We ran r2SCAN on WBSe$_3$ (P3m1, #156) and found that its ion-clamped dielectric constant (r²SCAN) is 9.80.

We ran r2SCAN on the iron ruthenium sulfide Fe$_3$RuS$_8$ (P2/m, #10) and found that its ion-clamped dielectric constant (r²SCAN) is 15.23.

We ran r2SCAN on BiSbS$_3$ (C2/m, #12) and found that its ion-clamped dielectric constant (r²SCAN) is 10.55.

We ran r2SCAN on NaSiB$_3$ (Pnma, #62) and found that its ion-clamped dielectric constant (r²SCAN) is 10.26.

When PbAl$_2$O$_4$ (lead aluminate) (Ama2, #40) is calculated with r2SCAN, the ion-clamped dielectric constant (r²SCAN) is 3.54.

We ran r2SCAN on ZnGe$_4$Te$_5$ (P3m1, #156) and found that its ion-clamped dielectric constant (r²SCAN) is 26.16.

We ran r2SCAN on Be$_2$GeS$_4$ (I-42m, #121) and found that its ion-clamped dielectric constant (r²SCAN) is 5.64.

When the scandium titanium oxide Sc$_4$TiO$_8$ (Cm, #8) is calculated with r2SCAN, the ion-clamped dielectric constant (r²SCAN) is 4.19.

We ran r2SCAN on FrH (Fm-3m) and found that its ion-clamped dielectric constant (r²SCAN) is 3.17.

We ran r2SCAN on monoclinic LiVO3 (C2/c) and found that its ion-clamped dielectric constant (r²SCAN) is 3.73.

We ran r2SCAN on NaBa$_4$Be$_2$Zr$_2$B$_6$O$_{18}$ICl$_2$ (P4$_2$nm, #102) and found that its ion-clamped dielectric constant (r²SCAN) is 3.11.

We ran r2SCAN on BaMg(TeO$_3$)$_2$ (R-3, #148) and found that its ion-clamped dielectric constant (r²SCAN) is 3.58.

We ran r2SCAN on TlCu2SbS4 (Ama2) and found that its ion-clamped dielectric constant (r²SCAN) is 8.48.

We ran r2SCAN on the magnesium beryllium sulfide Mg$_3$BeS$_4$ (I-42m, #121) and found that its ion-clamped dielectric constant (r²SCAN) is 4.05.

When the iridium aluminum silicide IrAlSi (Aea2, #41) is calculated with r2SCAN, the ion-clamped dielectric constant (r²SCAN) is 17.97.

When Ti$_2$GeO$_6$ (I4$_1$/amd, #141) is calculated with r2SCAN, the ion-clamped dielectric constant (r²SCAN) is 5.23.

When Al<sub>2</sub>BiTe<sub>4</sub> (#126) is calculated with r2SCAN, the ion-clamped dielectric constant (r²SCAN) is 8.73.

We ran r2SCAN on Li2SiO3 (Cmc21) and found that its ion-clamped dielectric constant (r²SCAN) is 2.56.

When CaZr(AsO$_4$)$_2$ (I-4m2, #119) is calculated with r2SCAN, the ion-clamped dielectric constant (r²SCAN) is 3.63.

We ran r2SCAN on ZnCoRhO4 (P4122) and found that its ion-clamped dielectric constant (r²SCAN) is 7.08.

We ran r2SCAN on Lu$_2$GeO$_5$ (C2/c, #15) and found that its ion-clamped dielectric constant (r²SCAN) is 3.53.

We ran r2SCAN on the thallium indium fluoride TlInF$_6$ (P1, #1) and found that its ion-clamped dielectric constant (r²SCAN) is 2.92.

When LiAg2SbS4 (I-42m) is calculated with r2SCAN, the ion-clamped dielectric constant (r²SCAN) is 6.37.

When LiAlO2 (P-4m2) is calculated with r2SCAN, the ion-clamped dielectric constant (r²SCAN) is 2.71.